Simulation summary

Calculations on H_i near the a-ZrO2/a-Al2O3 interface (5.8 Å from interface 2 in a-ZrO2, bonded to 1 O for q = +1 and to 2 Zr for q = -1) with hybrid DFT (HSE06) (remark: one site in one model; the H stays a proton, with its electrons on the stack's own atoms) yield a largest atomic Hirshfeld spin population, on Zr, charge state 0 of 0.34 Bohr magnetons.
With ωB97M-V//ωB97X-D3(BJ), we obtain for gaseous NiMe2(tmeda) (name: dimethyl(tetramethylethylenediamine)nickel) an E_el(S = 1) − E_el(S = 0) of 0.33 eV.
Calculations on an unsupported nanowire of diameter 0.48 nm with its axis along [100], made of Ni (Fm-3m) (periodic cell of 6 atoms, current parallel to the wire, at 300 K) with RPBE on rescaled PBEsol geometries (remark: not checked against measurements) yield a conductance in the ballistic limit of 2.89 G₀, a conductance per unit cross-section in the ballistic limit of 1.18 ×10¹⁵ S/m², a ballistic conductance per unit area relative to bulk of 0.671, a σ/σ_bulk in the constant relaxation time approximation with τ = τ_bulk of 0.956 and a majority-spin fraction of the ballistic conductance of 52 %.
With hybrid DFT (HSE06), we obtain for As on Si's site next to Mg on Si's site in alpha-quartz SiO2 (P3221) (in its lowest form at each charge) (remark: not checked against measurements) a lowest principal value of the elastic dipole tensor for q = -1, E_F = E_VBM (positive = expansive) of -1.3 eV, an intermediate principal value of the elastic dipole tensor (positive = expansive) for charge state -1, Fermi level at the VBM of 1.4 eV and a most positive principal value of the elastic dipole tensor for charge state -1, Fermi level pinned at the VBM (positive for an expansive defect) of 7.4 eV.
Calculations on a Ga atom (with a share of the trapped electrons; neighbours O at 1.87, 1.88 and 1.91 Å; nearest metal Ga at 2.50 Å; 1.5 Å from the defect) at an O vacancy (charge 0; the missing O was bonded to 3 Ga; nearest metals Ga at 1.5 Å, Ga at 1.6 Å, Ga at 2.1 Å, Ga at 3.2 Å and Ga at 3.4 Å) in Ga2O3 (amorphous) with LAK on r²SCAN geometries (remark: such values missed their lab check; a learned potential made the glass) yield a C_Q(⁷¹Ga) of -20.4 MHz and a quadrupolar asymmetry of 0.51.
Calculations on a surface Al atom (bonded to 3 N, and to N of the adsorbate; level with the adsorbate-free surface's top heavy atom; Al-N 1.85 to 1.97 Å, Al-adsorbate N 1.95 Å) beside reacted Ta(NMe2)5 (split into C8H24N4Ta (on Al and N) and C2H6N (on Al)) on bare AlN(10-10) (coverage 0.59 per nm²) with PBEsol ΔSCF on r²SCAN+rVV10 geometries (remark: its lab check passed, but had no case like this; other products may be lower) yield a binding energy offset of the aluminum 2p3/2 photoemission peak from the substrate's own peak of 0.98 eV.
Calculations on CH3 adsorbed on Ir(111) precovered with 2.5 Me-amd per nm² (1.61 nm² cell, Me-amd: N,N'-dimethylacetamidinate) with rev-vdW-DF2 yield a shortest interfacial C–Ir bond, adsorbate C to surface Ir of 2.12 angstrom and a d_C–H of the adsorbed species of 1.10 angstrom.
Calculations on the point defect In_Hf in polar orthorhombic HfO2 (Pca21) (charge -2, spin 1/2, about C1 symmetry, nucleus: O with 3 Hf at 2.05 to 2.14 Å, 2.55 Å from the atom with the most spin) with hybrid DFT (HSE06) (remark: this charge is never the stable one; the electron may be partly the host's own) yield an isotropic ¹⁷O hyperfine constant A_iso of -67.2 MHz, an anisotropic ¹⁷O hyperfine coupling constant b (A∥ = a + 2b) of -3.88 MHz, an e²qQ/h for ¹⁷O of -0.87 MHz, a η_EFG of 0.69, an atomic spin population (Voronoi partitioning) of 0.056 electrons and an integrated s spin density inside the atomic PAW sphere of 0.007 electrons.
With HSE06 on r²SCAN geometries, we obtain for a Zn atom (bonded to 4 O; 3.02 Å from the defect) at an O vacancy holding two H (charge 0; as two H on metals; the missing O was bonded to 2 In and 1 Ga; nearest metals Ga at 1.8 Å, In at 2.1 Å, In at 2.5 Å, Ga at 3.0 Å and Zn at 3.0 Å) in amorphous In-Ga-Zn-O (In:Ga:Zn = 2:3:1) (remark: such values missed their lab check; a learned potential made the glass; the sign means little, as η is near 1) a nuclear quadrupole coupling constant C_Q of ⁶⁷Zn of -18.2 MHz.
Calculations on an O atom (neighbours Zn at 2.06 Å (which has 4 O), In at 2.11 Å (6 O), In at 2.23 Å (6 O), In at 2.29 Å (6 O)) in amorphous InGaZnO4 quenched at 3 K/ps (quenched sample no. 8, free of defects, convolved with a 1 eV broadening function, energies calibrated on the observed peak of ZnO) with r²SCAN with a full core hole (remark: such values missed their lab check; a learned potential made the glass) yield an onset energy of the oxygen K-edge NEXAFS spectrum at the 0.25 Mb level of 531.37 eV, an intensity-weighted mean energy of the O K-edge absorption (528–548 eV) of 538.13 eV, a X-ray absorption peak energy E_p (O K edge, 1st of 4 peaks) of 532.7 eV, an O K-edge absorption peak energy (2nd of 4 peaks) of 537.0 eV, a position of the 3rd of 4 oxygen K-edge X-ray absorption peaks of 538.9 eV and an O K-edge XAS peak position (4th of 4 peaks) of 545.4 eV.
Calculations on gaseous CoCp(C4H6) (name: (butadiene)(cyclopentadienyl)cobalt) with ωB97M-V//ωB97X-D3(BJ) yield a ΔE_relax (cation, neutral geometry → cation geometry) of -0.41 eV.
Calculations on the gas-phase oxidative addition of SiH4 to Rh(CH2CHCH2)(CO)2 to form RhH(CH2CHCH2)(SiH3)(CO)2 with CCSD(T)//ωB97X-D3(BJ) (remark: the same calculation in ωB97M-V missed its lab check on transition metals' reaction enthalpies) yield an enthalpy change from reactants to products at 298 K of -17.3 kJ/mol.
Calculations on interstitial O near the interface of amorphous HfO2 on amorphous InGaZnO4 (1.1 Å into the amorphous InGaZnO4 from interface 1, bonded to 1 Hf + 1 O + 1 Zn at charge +2, bonded to 2 In + 1 Zn at charge -2) with hybrid DFT (HSE06) (remark: one site in one model; the defect moves or rebonds away from this site) yield a net spin polarization N↑ − N↓ in charge state +2 of 0.00 Bohr magnetons, a d(O–O), shortest bond of the O atom, q = +2 of 1.406 angstrom and an IAO charge of the O atom, charge state +2 of -0.55 e.
Calculations on Ru substitution for Ni at the coincidence-lattice interface between NiAl(110) and O-terminated α-quartz SiO2(0001) (Γ = 1/1.74 atoms/nm², 15:8 interface supercell, twisted by 30°, SiO2 lattice strained 2.9% and 0.8%) with DFT (r2SCAN) (remark: not checked against measurements; an idealized interface, with no sites tried inside the SiO2; the partner has distorted) yield a solute binding energy at the most stable site relative to a substitutional site in bulk NiAl, negative if bound of -0.35 eV.
Calculations on Cl atom transfer from adsorbed CH3Cl to the Si-terminated Mo5Si3(110) surface, leaving CH3* with rev-vdW-DF2 (remark: this method missed its lab check) yield an activation energy from the adsorbed reactant of 0.39 eV and an energy of the activated complex relative to the reactant in the gas phase of -0.06 eV.
With r²SCAN+rVV10, we obtain for the reaction Ti-O + HBr → Ti-Br + H-O of one molecule with one Ti-O bond in amorphous TiO2 (at one 1.74 Å bond picked as typical, with the attacked Ti bonded to 6 O, and the leaving O to 2 Ti at an angle of 165° to the bond, in the product) (remark: a learned potential made the glass; other bonds change too; the molecule splits at another bond first; the attacked bond doesn't fully break) a separation between the Ti under attack and the departing O of 1.95 angstrom, a Ti–Br_mol distance at the attacked Ti of 2.55 angstrom, a distance between the attacking molecule's bromine and the transferring hydrogen of 2.71 angstrom and a d(O_leaving–H_transferred) of 0.99 angstrom.
With LC-ωPBE-D3(BJ)/SMD//B3LYP-D4, we obtain for OH⁻-induced Si–O bond scission in Si(CH3)F2–OSiH3 (low-k OSG cluster model) in aqueous solution (3 additional explicit water molecules, 1 M etchant, associative mechanism) (remark: this method missed its lab check) a Gibbs free energy barrier at 25 °C (largest rise from the reactants or any preceding minimum) of 53.8 kJ/mol and a per-bond log10 TST rate (rate in s⁻¹) for 1 M etchant at T = 25 °C of 3.4.
With hybrid DFT (HSE06), we obtain for the Va_Ga-Si_Ga complex in zinc blende GaP (F-43m) (charge +1, spin 3/2, about Cs symmetry, nucleus: P with 3 Ga at 2.35 to 2.36 Å, with the most spin) (remark: the ground state is unsure; the isotropic part lacks core polarization) a ³¹P HFC A_xx (principal value of smallest magnitude) of 33.3 MHz, a median-magnitude eigenvalue of A(³¹P) of 33.6 MHz and a largest-magnitude principal value of the ³¹P hyperfine tensor of 255 MHz.
Calculations on Mg on Ti's site in amorphous Ti38B25N37 (mean over sites) with RPBE on r²SCAN geometries (remark: not checked against measurements; a learned potential made the glass) yield a substitutional energy with respect to bulk magnesium and bulk titanium of 1.44 eV.
With HISS, we obtain for interstitial Cu in alpha-Al2O3 (R-3c) (net spin 1 μB at charge +2 and 0 μB at charge +1) a mass-weighted atomic displacement between the relaxed +2 and +1 charge states of 1.41 amu^½ Å and a maximum displacement of any atom between the q = +2 and q = +1 geometries of 0.13 angstrom.
With rev-vdW-DF2, we obtain for atomic I adsorbed on Si-terminated CoSi2(111) precovered with 3.6 CO per nm² (1.12 nm² cell) a shortest interfacial I–Co bond, adsorbate I to surface Co of 2.71 angstrom and a shortest interfacial I–Si bond, adsorbate I to surface Si of 2.72 angstrom.
With DFT-LDA, we obtain for wurtzite GaN co-doped with Be (12.5% of cation sites) and Ti (12.5% of cation sites) (zero stress, single Ga36Be6Ti6N48 SQS, homogeneous polarization switching via the nonpolar h-BN-like phase) (remark: the same calculation in r2SCAN+rVV10 missed its lab check; real films switch at far lower fields) an intrinsic switching field from the maximum slope of the energy path, forward of 26.9 MV/cm and an intrinsic coercive field from the maximum slope of the switching path, backward of 27.3 MV/cm.
Calculations on heavily tin-doped BP (F-43m, 1.3×10²¹ dopant atoms/cm³ on 3.12% of the boron sites) (neutral impurities periodically arranged on sites of -43m symmetry, cell dimensions from r2SCAN for the undoped crystal) with DFT (r2SCAN) (remark: not checked against measurements) yield a ⟨d_NN⟩ around Sn of 2.321 angstrom, an off-site displacement of the tin atom of 0.00 angstrom and an average bond length of the replaced host atom before doping of 1.964 angstrom.
Calculations on an In atom (neighbours O at 2.09, 2.14, 2.21 and 2.23 Å; H at 2.14 Å; nearest metal In at 3.17 Å; 1.76 Å from the defect) at an O vacancy with one H 3.1 Å away (charge 0; as H on metal; the missing O was bonded to 3 In and 1 Zn; the metals nearest to the vacant site are In at 1.8 Å, In at 2.2 Å, In at 2.2 Å, In at 3.4 Å and In at 3.5 Å) in non-crystalline In-Zn oxide of metal composition In:Zn = 2:1 with LAK on r²SCAN geometries (remark: not checked against measurements; a learned potential made the glass; the structure isn't a minimum in HSE06; the isotropic part lacks core polarization; this form is never the stable one in HSE06) yield an isotropic hyperfine interaction with the indium-115 nucleus of 1250 MHz, an A_min(¹¹⁵In) (hyperfine principal value of smallest magnitude) of 1190 MHz, a principal value of A(¹¹⁵In) with the second-largest magnitude of 1194 MHz and a largest-magnitude principal value of the ¹¹⁵In hyperfine tensor of 1366 MHz.